Computed values

| crystal | space group | case | functional | remark | result |
|---|---|---|---|---|---|
| monoclinic MgSbSe₂Br | C2/m | - | DFT (r2SCAN) | - | formation energy from the elements -0.99 eV per atom |
| Ca4TeSF4 | C2/m | - | hybrid DFT (HSE06) | - | calculated band gap E_g 3.13 eV |
| wurtzite SiGe | - | biaxially strained by +1.2% in the (0001) plane | PBEsol on HSE06 bands+SOC | - | μ_n (300 K, normal to strain plane) 365.2 cm² V⁻¹ s⁻¹ |
| rhombohedral AlGaN₂ | R3m | uniaxially strained by -0.5% along [112̄0] | DFT (r2SCAN) | - | strain energy per atom 0.310 meV/atom; uniaxial normal stress (compression negative) -1.635 GPa |
| orthorhombic CCl₂F₂ | Fdd2 | at a pressure of 6 GPa | MACE-MPA-0+D3(BJ) (machine-learned potential) | doubtful: it relaxed to a cell whose proportions differ from the given one's by over 8% | frequency of the lowest Γ-point optical mode (negative values denote imaginary frequencies) 32.79 cm-1 |
| orthorhombic Ga₂InNi₃Ti₃ | Amm2 | - | DFT (r2SCAN) | - | crystallographic density D_x 7.367 g/cm^3; average nearest-neighbour interatomic distance 2.468 Å; cell length a 3.163 Å; b 11.88 Å; c 6.888 Å; average distance from Ga to its 4 nearest neighbors 2.446 Å |
| monoclinic TaLi₃O₄ | C2/m | biaxially strained by -1% in the (001) plane | PET-MAD-S 1.6 (machine-learned potential) | - | strain energy per atom 1.322 meV/atom; half-trace of the in-plane stress tensor (compression negative) -2.330 GPa |
| hexagonal AuPt | P6₃/mmc | - | DFT (LDA) | - | formation energy from the elements 0.06 eV per atom |
| cubic AlCuPtRu | F4̄3m | - | DFT (r2SCAN) | - | electrical resistivity at 300 K 12.6 μΩ·cm |
| rhombohedral ZnSnSe₂ | R3m | - | rev-vdW-DF2 | - | formation energy from the elements -0.45 eV per atom |
| orthorhombic AgPtTi₄ | Cmmm | - | DFT (r2SCAN) | - | formation energy from the elements -0.38 eV per atom |
| monoclinic ZnPS₃ | C2/m | - | DFT (LDA) | - | formation energy from the elements -0.58 eV per atom |